DFT results

r2SCAN meta-GGA gives MoN$_6$Nb$_2$Zr$_2$ (space group Cmcm, orthorhombic) (temperature: 300) a κ$_L$ along c at 300 K (r2SCAN-BTE) of 25.15 W/m-K.
r2SCAN meta-GGA gives BeO$_9$Si$_4$ (space group Cccm, orthorhombic) (temperature: 300) a κ$_L$ along c at 300 K (r2SCAN-BTE) of 8.01 W/m-K.
r2SCAN meta-GGA predicts that wurtzite BeTe (temperature: 300) has a κ$_L$ along c at 300 K (r2SCAN-BTE) of 58.18 W/m-K.
r2SCAN meta-GGA predicts that O$_{12}$W$_3$Y$_2$ (space group P2$_1$/c, monoclinic) (temperature: 300) has a κ$_L$ along c at 300 K (r2SCAN-BTE) of 0.80 W/m-K.
r2SCAN meta-GGA gives As$_4$Th$_3$ (space group I-43d, cubic) (temperature: 300) a κ$_L$ along c at 300 K (r2SCAN-BTE) of 3.30 W/m-K. In the lab, it shows a thermal conductivity of 5.44 W/(m K).
r²SCAN+rVV10 gives Be$_3$MgSe$_4$ (space group P-43m, cubic) (temperature: 300) a κ$_L$ along c at 300 K (r2SCAN-BTE) of 29.16 W/m-K.
r2SCAN meta-GGA predicts that Be6GeO8 (space group I-42m) (temperature: 300) has a κ$_L$ along c at 300 K (r2SCAN-BTE) of 55.34 W/m-K and a relative increase in r²SCAN κ$_{lat}$ at T = 300 K on removing phonon-isotope scattering of 5.5 %.
r²SCAN+rVV10 gives ordered Hg$_{0.5}$Cd$_{0.5}$SnP$_2$ (space group I-4, tetragonal) (temperature: 300) a κ$_L$ along c at 300 K (r2SCAN-BTE) of 4.47 W/m-K.